First-principles data

formula & symmetry & method & remark & m_e* [m_0] \\
\hline
KLiZnSe2 & I-4m2 & MVS & - & 0.26 \\
ordered Mg0.5Cd0.5Se0.75S0.25 & Pmm2 & PBEsol & - & 0.24 \\
Cd2MgSeTe2 & Cm & PBEsol & - & 0.10 \\
CaIn2SnO6 & R3 & r²SCAN+D3(BJ) & - & 0.26 \\
AlPOSe3 & P1 & HSE06 & doubtful & 0.79 \\
AlNbO4 & F-43m & PBEsol & - & 2.21 \\
InGaAlBAs2N2 & P1 & TASK & doubtful: the gap is so narrow that the bands may be inverted & 0.24 \\
Sr3Lu4O9 & R3 & PBEsol & - & 0.39 \\
Mg2Zn3O5 & R3m & r²SCAN+D3(BJ) & - & 0.28 \\
SnPbSi2O8 & P2/m & PBEsol & - & 0.23 \\
SrCaCd4Se6 & C2 & r2SCAN & - & 0.14 \\
ordered KCaP0.5As0.5 & P4mm & PBEsol & - & 0.26 \\
CdSbO2I & P21/m & AM05 & - & 0.43 \\
ordered AlP0.25As0.75 & P-4m2 & LDA & - & 0.30 \\
Ag2ScGaSSe3 & P1 & HSE06 & - & 0.33 \\
SrCaPb2TeSeS2 & Pm & PBEsol & - & 0.22 \\